DFT results

[harmonic transition-state theory on r2SCAN+rVV10//rev-vdW-DF2] dissociation of adsorbed SiCl2F into adsorbed SiClF and Cl on Mo/Si-terminated tetragonal MoSi2(110) (remark: the same calculation in rev-vdW-DF2 missed its lab check on barriers): log10 k_fwd (s⁻¹) at 200 °C = 12.9, log10 k_fwd (s⁻¹) at 300 °C = 13.0, log10 k_fwd (s⁻¹) at 400 °C = 13.0, log10 of the reverse rate constant in s⁻¹ at 300 °C, per site at unit coverages = 10.6
[transition-state theory on PBEsol] individual Ta adatom on Ti(0001) at +3% (tensile) in-plane biaxial strain (remark: not checked against measurements; functionals disagree on its spin; the prefactor is assumed, and may be tenfold off): adatom-surface atom exchange rate per path at 25 °C = 3.6e+07 s⁻¹, adatom-surface atom exchange rate per path at 100 °C = 5.1e+08 s⁻¹, adatom-surface atom exchange rate per path at 250 °C = 1.1e+10 s⁻¹, adatom-surface atom exchange rate per path at 400 °C = 6.7e+10 s⁻¹
[r2SCAN+rVV10] Ge(110) surface with each top-layer Ge bonded to one H, after 8.8 O/nm² are adsorbed, surface area of 1.36 nm² per cell (remark: this method missed its lab check on level shifts): ΔV_vac relative to the unmodified surface, referenced to the bulk-like potential in the slab interior = 1.46 eV
[HSE06 on r2SCAN+rVV10 geometries] bilayer of H-WSTe (S-W-Te from the bottom) in AbA BaB stacking, stacking written from the bottom layer up, anion sites capitalized (remark: not checked against measurements): theoretical band gap = 0.30 eV
[HSE06] α-Al2O3 (R-3c), Ca on Al's site next to Hf on Al's site, charge -1, spin 1/2, about C3 symmetry: summed spin population Σρ(Al) = 0.03 electrons, summed spin population Σρ(Ca) = 0.06 electrons, summed spin population Σρ(Hf) = 0.61 electrons, summed spin population Σρ(O) = 0.30 electrons
[RPBE ΔSCF on r2SCAN+rVV10 geometries] uncovered (110) face of tungsten, surface W atom (bonded to H and 10 W, and to C of the adsorbate; level with the adsorbate-free surface's top heavy atom) beside intact adsorbed butanal, θ = 0.88 nm⁻² (remark: its lab check passed, but had no case like this): W 4f7/2 core-level binding energy (CLBE, Fermi-level reference, aligned to one measured peak) = 31.22 eV, W 4f7/2 chemical shift referenced to the substrate's own W 4f7/2 line = -0.17 eV
[r2SCAN+rVV10] bare 4H-SiC(11-20), S atom (bonded to H and C, and to Si of the surface) of intact adsorbed EtSH, coverage 0.93 per nm² (remark: at best metastable, as a reacted form is lower): S-H bond distance = 1.35 Å, S-C bond distance = 1.84 Å, S(adsorbate)-Si(surface) bond distance = 2.34 Å, height h above the top non-H atom of the adsorbate-free slab = 1.8 Å
[r2SCAN] GaN (P63mc), Mg_Ga at an a-type edge threading dislocation, Burgers vector 1/3⟨11-20⟩, line along [0001], glide plane (1-100), core structure: 8 ring, one defect per 10.4 Å of line (remark: this method missed its lab check in Si; the clean core has a lower form, which was corrected for): E_b to the dislocation (E_b > 0 attractive), E_F − E_VBM = 0.5 eV = 1.18 eV, E_b to the dislocation (E_b > 0 attractive), E_F − E_VBM = 2.03 eV = 1.09 eV
[rev-vdW-DF2//r2SCAN+rVV10] Si(111) capped by a monolayer of Br, one on each topmost Si, etch step (*Si)3SiBr + Cl(g) → Si-Cl-Si, with the radical bridging the two atoms whose bond has parted (Cl• breaking the Si-Si back bond), surface area of 1.15 nm² per cell (remark: r2SCAN+rVV10 missed its lab check on barriers; a higher saddle may lie on the way; a lower path may exist; any barrier to the etchant's arrival is left out; semilocal DFT tends to lower or remove radicals' barriers; the gas has taken charge in one state, which semilocal DFT tends to put too low; the saddle covers only a later part of the step): activation barrier relative to the adsorbed state = 1.04 eV
[PBEsol] polar orthorhombic HfO2 (space group 29) with cation-site Mg at 3.12% and compensating O vacancies on 1.56% of the O sublattice, Hf31MgO63 SQS (one configuration), (001) film strained biaxially by +2%, collective polarization reversal, o-t-o path (remark: not checked against measurements; the tetragonal structure is no minimum here, so the path may pass by others): energy of the switched state referenced to the as-built state, dopants staying on the same sites = 7.6 meV per formula unit, P_s along c (ΔP/2) = 43.6 μC/cm²
[r2SCAN] amorphous ternary oxide containing indium and zinc in a mole ratio of 1 to 2, O atom (bonded to 1 In and 3 Zn; 3.05 Å from the defect) at an O vacancy (charge 0; the missing O was bonded to 2 In and 1 Zn; nearest metals In at 1.6 Å, Zn at 1.6 Å, In at 2.1 Å, Zn at 2.9 Å and Zn at 3.2 Å) (remark: such values missed their lab check; a learned potential made the glass): ¹⁷O NMR quadrupolar coupling parameter C_Q = -1.95 MHz, EFG asymmetry parameter η = 0.81
[transition-state theory on r2SCAN+rVV10] non-crystalline SiOₓ of composition x = 1.5 (Si44O66 cell), reaction Si-O + NH3 → Si-NH2 + H-O of one molecule with one Si-O bond, attack on Si bonded to 3 O and 1 Si, at one 1.64 Å bond chosen for a low-energy TS, the leaving O linking 2 Si at 141° (remark: not checked against measurements; the glass is a bond-switching model; no tunnelling or back reaction): log₁₀ A (pre-exponential factor A in s⁻¹, with zero-point correction, 25 °C) = 15.0, log10 of the rate constant in s⁻¹ from the pre-reaction complex at 400 °C = 5.9, common logarithm of the rate per bond in s⁻¹ at sorption equilibrium with 1 bar of gas at 400 °C = 1.0, log₁₀ A (pre-exponential factor A in s⁻¹, with zero-point correction, 400 °C) = 13.7, log10 of the rate constant in s⁻¹ from the pre-reaction complex at 900 °C = 8.9, common logarithm of the rate per bond in s⁻¹ at sorption equilibrium with 1 bar of gas at 900 °C = 2.9
[PBEsol] Nb (Im-3m), Ir on Nb's site (remark: this method makes the host too soft in shear; a doubtful electronic state; this method missed its lab check): formation energy change ΔE_form for a -1.5% hydrostatic change in cell volume = -88 meV, formation energy change ΔE_form for a +1.5% hydrostatic change in cell volume = 88 meV, change in defect formation energy at -2% biaxial strain in the (110) plane = -41 meV, change in defect formation energy at +2% biaxial strain in the (110) plane = 84 meV, strain-induced shift in formation energy, uniaxial stress along [100], ε = -1% = -19 meV, strain-induced shift in formation energy, uniaxial stress along [100], ε = +1% = 17 meV
[r2SCAN+rVV10] short-circuited Cu(001)/PbTiO3(001)/Cu(001) capacitor with a tetragonal P4mm film, 16 cation planes, bottom interface TiO2-terminated, top interface PbO-terminated, fcc Cu electrodes taking the film's in-plane lattice constant, abrupt single-domain, final polarization toward the top from spontaneous switching of the opposite starting polarity, planes counted from the bottom (remark: not checked against measurements; the electrode is strained by up to 8.7%): layer-resolved density of states at E_F for cation layer 13 = 0.0018 per eV per cation, layer-resolved density of states at E_F for cation layer 14 = 0.0057 per eV per cation, layer-resolved density of states at E_F for cation layer 15 = 0.032 per eV per cation, layer-resolved density of states at E_F for cation layer 16 = 0.18 per eV per cation
[rev-vdW-DF2] decomposition of adsorbed RuCl2(CO)3 to adsorbed RuCl2(CO)2 and adsorbed CO on Ru(0001) with 7.9 preadsorbed O atoms per nm², in-plane cell area 1.02 nm² (remark: this method missed its lab check on clean surfaces' barriers): E_TS − E_IS, with the adsorbed reactant as initial state = 0.52 eV, saddle-point energy with respect to the gaseous reactant = -2.34 eV, ΔE_a,app (covered − clean), with gas-phase reference states = 2.29 eV
[optB88-vdW//rev-vdW-DF2] reaction Rh(CH2CHCH)* → Rh* + CH2CHCH* on Al/Rh-terminated RhAl(110) precovered with 11.9 Al per nm², in-plane cell area 1.01 nm² (remark: the same calculation in rev-vdW-DF2 missed its lab check on clean surfaces' barriers; the saddle has no imaginary mode on a rigid slab; the surface itself rearranges): E_TS − E_IS, with the adsorbed reactant as initial state = 0.37 eV, E_a,rev (from separately adsorbed products) = 0.82 eV